{"compound": "CsCl-type cesium iodide", "lab value": "formation enthalpy = -1.796 eV/atom (298 K)", "method": "DFT-r2SCAN", "remark": "doubtful: it includes the strain energy of another functional's geometry", "ΔHf [eV per atom]": -1.91}
{"compound": "ordered DyTa0.5Nb0.5O4", "space_group": "P2, monoclinic", "method": "DFT-PBEsol", "largest on-site spin moment [μ_B]": 4.859}
{"compound": "ordered Hf0.25Zr0.25Ti0.5O2", "space_group": "P422, tetragonal", "method": "vdW-DF-cx", "remark": "doubtful", "reciprocal of the direction-averaged inverse hole effective mass [mₑ]": 2.529}
{"compound": "ordered AlP0.6As0.4", "space_group": "R3m, rhombohedral", "system": "(11-20) face, film thickness 7.9 Å", "method": "DFT-r2SCAN", "E_vac − E_VBM [eV]": 5.87}
{"compound": "IrRh5", "system": "(100)-oriented film, approximately 13 Å thick, {111} in cubic notation, with copper replacing the outermost rhodium", "method": "DFT-r2SCAN", "work function [eV]": 4.78}
{"compound": "InGaSb2", "space_group": "P3m1", "system": "(11-20) surface, 6.8 Å film", "method": "DFT-HSE06", "CBM depth below vacuum [eV]": 4.19}
{"compound": "SnSiO4", "space_group": "Cmmm", "system": "(010) surface, 6.4 Å film", "method": "HSE06@PBE", "computed direct band gap [eV]": 3.377}
{"compound": "PbSnO2", "space_group": "Imma, orthorhombic", "method": "rev-vdW-DF2", "cell parameter a [Å]": 5.536, "unit-cell edge length b [Å]": 5.592, "c lattice constant [Å]": 9.956}
{"compound": "1T-platinum diselenide", "system": "neutral Pt-site vacancy, biaxial ε∥ = -1.5% on (0001), 27 atoms/cell", "method": "PBE+D3(BJ)", "D(E) averaged from about 0.4 eV below to about 0.4 eV above EF [states/eV per atom]": 0.368}
{"compound": "titanium monosilicide", "space_group": "Cmmm, orthorhombic", "system": "neutral Si on the Ti site, 32-atom supercell, Ti-rich conditions", "method": "PET-OMat-S (machine-learned potential)", "defect formation energy [eV]": 2.37}
{"compound": "ZrCuSiP", "space_group": "P4/nmm, tetragonal", "system": "(100) face, film thickness 3.6 Å", "method": "DFT-r2SCAN", "remark": "doubtful: it includes the strain energy of another functional's geometry", "surface energy σ [J/m²]": 1.67}
{"compound": "germanium arsenide", "system": "isolated sheet", "method": "DFT-r2SCAN", "E_vac − E_VBM [eV]": 5.52}
{"compound": "VW2Ge2Si4", "space_group": "Fmmm, orthorhombic", "method": "DFT-PBE", "bulk modulus B [GPa]": 190}
{"compound": "rock-salt cadmium(II) oxide", "system": "(001) face, film thickness 9.4 Å", "method": "DFT-HSE06", "E_vac − E_VBM [eV]": 5.71}
{"compound": "MoGeSi", "space_group": "I4mm, tetragonal", "method": "PET-OMAD-S (machine-learned potential)", "remark": "without LO-TO splitting", "top zone-centre optical mode [cm^-1]": 346}
{"compound": "YF3", "space_group": "Pnma", "system": "(010) surface, 10.4 Å film", "method": "DFT-PBE", "surface energy σ [J/m²]": 0.36}
{"compound": "wurtzite BeSe", "space_group": "P63mc", "system": "(11-20) surface, 3.7 Å film", "method": "DFT-PBE", "E_vac − E_VBM [eV]": 6.47}
{"compound": "Al4GeO8", "space_group": "C2/m, monoclinic", "system": "(001) face, film thickness 15.1 Å", "method": "DFT-PBEsol", "CBM depth below vacuum [eV]": 4.67}
{"compound": "ordered Al0.5Ga0.5N", "space_group": "R-3m, rhombohedral", "system": "(10-10) face, film thickness 5.1 Å", "method": "DFT-PBE", "surface energy σ [J/m²]": 1.96}
{"compound": "HfZr5N6", "space_group": "C2/m, monoclinic", "system": "(010) face, film thickness 9.6 Å", "method": "DFT-PBE", "computed band gap [eV]": 0.00}
{"compound": "nickel", "space_group": "Fm-3m, cubic", "system": "(111) face, film thickness 5.9 Å", "method": "revPBE", "net spin moment [Bohr magnetons per atom]": 0.71}
{"compound": "tin(IV) selenide", "system": "neutral Sn on the Se site in a sheet, +1.5% in-plane biaxial strain, 36-atom supercell", "method": "DFT-PBEsol", "remark": "doubtful", "E_vac − E_VBM [eV]": 5.33}
{"compound": "Y2Ni2BiSb", "space_group": "R3m, rhombohedral", "method": "BLYP", "reciprocal of the direction-averaged inverse hole effective mass [mₑ]": 0.215}
{"compound": "BaAg2SnS4", "space_group": "I222, orthorhombic", "system": "(001) face, film thickness 4.2 Å", "method": "DFT-PBE", "mean nearest-neighbour (NN) spacing [Å]": 2.523, "film thickness measured between the outermost atomic centers [Å]": 2.900, "shortest interatomic distance [Å]": 2.413}